Simulation summary

VW4O12 [I4/mmm], neutral W vacancy, 34-atom cell, from the pure elements by r2SCAN => formation energy 2.4 eV
K2AuSb [Cmcm, no. 63] by MS1 => calculated widest gap near the Fermi level 1.154 eV, calculated gap between filled and empty levels 1.154 eV
BaAu6Si8 [R-3, no. 148], silicon-site germanium (Ge_{Si}) (6-fold site), site fraction 1/16 by r²SCAN+SOC => density of states within about 0.4 eV of the Fermi level 0.338 states/eV per atom
YMoN3 [P21/m, no. 11] by PBEsol => lowest optical phonon at the zone centre (negative if imaginary) 75.29 cm⁻¹
Hf3NbAl2C2 [P3m1], (11-20) surface, 8.0 Å film by PBEsol => density of states within about 0.2 eV of the Fermi level 0.624 states/eV per atom
Al2SiSe [I-42d, no. 122] by SevenNet-l3i5 (machine-learned potential) (remark: without LO-TO splitting) => highest zone-center phonon 422 cm⁻¹
MgMnF4 [C2/c, no. 15] by r2SCAN => magnetic moment 0.8 μB per atom
Fe4GaAl5 [P4/mmm], In substituting for Ga, 1 in 4 by PBEsol => lattice constant a 2.877 Å, lattice constant c 15.28 Å, mean distance from the doped site to its 14 nearest neighbours 2.986 Å, change in volume per atom 3.271 %
AgAs2(1 1 0) surface [P21/c, no. 14], 11.9 Å slab by LDA (remark: doubtful: it includes the strain energy of another functional's geometry) => surface energy 0.8 J/m²
Ca4Pt2Pd [R-3m], (10-11) surface, 8.3 Å film by LDA (remark: doubtful: it includes the strain energy of another functional's geometry) => surface energy 1.0 J/m²
InGaSe3 [P21/m, no. 11] by PET-OMAD-S+D3(BJ) (machine-learned potential) => bulk modulus 32 GPa
BaCuSn [P-6m2, no. 187] by r2SCAN => lattice constant a 4.496 Å, lattice constant c 5.165 Å